We ran rVV10 on Ta3MnSe8 in Imm2 (remark: not the ground state) and found that its density of states within about 0.4 eV of the Fermi level is 0.560 states/eV per atom, its spin polarisation near the Fermi level is -13.19 % and its largest spin moment on one atom is 2.400 μB.
When LaAg8Te6 in R-3 is calculated with mBEEF, the density of states within about 0.4 eV of the Fermi level is 0.402 states/eV per atom.
We ran BEEF-vdW on a neutral C interstitial in Ti6PtIn in Pm-3 (32-atom cell) and found that its density of states within about 0.4 eV of the Fermi level is 1.168 states/eV per atom.
When AgAl7 in Fm-3m is calculated with PBEsol, the density of states within about 0.4 eV of the Fermi level is 0.364 states/eV per atom.
We ran PBEsol on a neutral vacancy on the La sublattice (VLa) in La2PtPdP2 in P-6m2, No. 187 (supercell size: 24 atoms) and found that its density of states within about 0.4 eV of the Fermi level is 0.373 states/eV per atom.
We ran HSE06 on La6In2N in Fm-3m, No. 225 and found that its density of states within about 0.4 eV of the Fermi level is 0.699 states/eV per atom.
When a neutral vacancy on the Sr sublattice (VSr) in Ba2Sr6Au in Fm-3m, No. 225 (supercell size: 36 atoms) is calculated with PBEsol, the density of states within about 0.4 eV of the Fermi level is 1.246 states/eV per atom.
We ran PBEsol on Sr incorporated on the La sublattice (SrLa) in LaCoC in P4_2/mmc, No. 131 (1 out of 8) (remark: doubtful: the k-mesh, or the interpolation on it, may be too coarse) and found that its density of states within about 0.4 eV of the Fermi level is 0.794 states/eV per atom.